* NbNiPt in Pmmm, #47, superlattice, 1/1 stacking: r2SCAN meta-GGA density 13.30 g/cm³, mean distance to the nearest neighbour 2.670 Å, lattice constant a 2.785 Å, lattice constant b 3.741 Å, lattice constant c 8.310 Å, mean distance from Pt to its 12 nearest neighbours 2.755 Å
* HfTiCo2B6 in Amm2, 1 + 1 superlattice: r2SCAN meta-GGA density 7.864 g/cm³, mean distance to the nearest neighbour 1.940 Å, lattice constant a 3.053 Å, lattice constant b 3.215 Å, lattice constant c 17.60 Å, mean distance from Ti to its 12 nearest neighbours 2.390 Å
* CoNiFeCu in Pmn21, #31, superlattice, 2/2 stacking: DFT (PBEsol) density 9.101 g/cm³, mean distance to the nearest neighbour 2.448 Å, lattice constant a 8.045 Å, lattice constant b 5.001 Å, lattice constant c 4.300 Å, mean distance from Cu to its 12 nearest neighbours 2.483 Å
* CrMoP2 in P-6m2, #187, superlattice, 2/2 stacking: r2SCAN meta-GGA density 6.530 g/cm³, mean distance to the nearest neighbour 2.369 Å, lattice constant a 3.167 Å, lattice constant c 12.29 Å, mean distance from Mo to its 6 nearest neighbours 2.449 Å, mean distance from Cr to its 6 nearest neighbours 2.330 Å
* Ba4Hg3Ga in Pmm2, #25: r2SCAN meta-GGA density 6.799 g/cm³, mean distance to the nearest neighbour 3.402 Å, lattice constant a 4.372 Å, lattice constant b 5.351 Å, lattice constant c 12.74 Å, mean distance from Ba to its 7 nearest neighbours 3.542 Å
* PtAuAg2 in R-3m, 2 + 2 superlattice: r2SCAN meta-GGA density 15.11 g/cm³, mean distance to the nearest neighbour 2.850 Å, lattice constant a 2.850 Å, lattice constant c 56.96 Å, mean distance from Au to its 12 nearest neighbours 2.886 Å, mean distance from Pt to its 12 nearest neighbours 2.851 Å
* Cr4Mn6AlIn in P4/mmm, #123, superlattice, 1/1 stacking: r2SCAN meta-GGA density 7.996 g/cm³, mean distance to the nearest neighbour 2.417 Å, lattice constant a 2.823 Å, lattice constant c 17.71 Å, mean distance from Al to its 14 nearest neighbours 2.656 Å, mean distance from In to its 14 nearest neighbours 2.859 Å
* Co4ZrTiSi4 in Pmmn, #59, superlattice, 2/2 stacking: r2SCAN meta-GGA density 6.258 g/cm³, mean distance to the nearest neighbour 2.327 Å, lattice constant a 3.675 Å, lattice constant b 9.580 Å, lattice constant c 7.343 Å, mean distance from Zr to its 16 nearest neighbours 2.941 Å
* TiIrRh in P2/m, #10, superlattice, 1/1 stacking: r2SCAN meta-GGA density 13.18 g/cm³, mean distance to the nearest neighbour 2.661 Å, lattice constant a 5.383 Å, lattice constant b 3.887 Å, lattice constant c 8.544 Å, β of the conventional cell 104.8 °
* WC-type RuC: r2SCAN meta-GGA density 9.543 g/cm³, mean distance to the nearest neighbour 2.149 Å, lattice constant a 2.919 Å, lattice constant c 2.666 Å, mean distance from C to its 6 nearest neighbours 2.149 Å
* KAgBr2 in Pmmm, #47, superlattice, 3/3 stacking: DFT (PBEsol) density 4.493 g/cm³, mean distance to the nearest neighbour 2.914 Å, lattice constant a 4.204 Å, lattice constant b 6.236 Å, lattice constant c 12.97 Å, mean distance from K to its 6 nearest neighbours 3.189 Å
* CaCdSi2O6 in P4/mmm, #123, superlattice, 1/1 stacking: HSE06 hybrid DFT density 5.562 g/cm³, mean distance to the nearest neighbour 1.932 Å, lattice constant a 3.570 Å, lattice constant c 7.137 Å, mean distance from Ca to its 12 nearest neighbours 2.520 Å, mean distance from Cd to its 12 nearest neighbours 2.528 Å